formula, system, method, remark, "isotropic aggregate bulk modulus, (KV + KR)/2 [GPa]", G_VRH [GPa]
polar orthorhombic (Pca21) HfO2 with Tb on 6.25% of the cation sites and compensating vacancies on 1.56% of the O sites, "0 GPa, Hf30Tb2O63 quasirandom supercell, single configuration", r2SCAN meta-GGA, not checked against measurements, 211, 107
polar orthorhombic (Pca21) Hf0.5Zr0.5O2 with Sc on 9.38% of the cation sites and P on 9.38% of the cation sites, "stress-free, one quasi-random Hf13Zr13Sc3P3O64 cell", HSE06 hybrid DFT, not checked against measurements, 171, 69